When a zinc-on-aluminum substitution (Zn_Al) in Ni₂AlO₄ (I4₁/amd, No. 141) (1/4 substitution) is calculated with BLYP, the N(E) within ~0.4 eV of E_F is 0.469 states/eV per atom, the spin polarization P close to the Fermi level is 90.18 %, the total magnetic moment per cell is 11.01 μ_B and the largest local magnetic moment (spin contribution) is 1.119 μ_B.

We ran DFT (PBEsol) on a neutral vacant zirconium site (Va_Zr) (site 2 of 2) in ordered Hf₀.₂Zr₀.₈C (C2/m, No. 12) (calculated in a cell of 30 atoms) and found that its N(E) within ~0.4 eV of E_F is 0.330 states/eV per atom.

We ran DFT (PBEsol) on a lutetium-on-yttrium substitution (Lu_Y) in Mg₃YPd₄ (P4/mmm, No. 123) (1/4 substitution) and found that its N(E) within ~0.4 eV of E_F is 0.395 states/eV per atom.

We ran DFT (PBEsol) on a neutral vacant ruthenium site (Va_Ru) (next to 12 Ru) in Ru₂Rh (P-3m1, No. 164) (calculated in a cell of 54 atoms) and found that its N(E) within ~0.4 eV of E_F is 1.025 states/eV per atom.